Computed values

According to r2SCAN meta-GGA, La$_{6}$Al$_{2}$Ge (P$\bar{6}$2m) has a log moment slope with log volume of 1.42 and a hydrostatic bulk modulus of 40.2 GPa.
At the r2SCAN meta-GGA level, Mg$_{3}$ZrAu$_{4}$ (P4/mmm) shows a log moment slope with log volume of 0.08 and a hydrostatic bulk modulus of 100 GPa.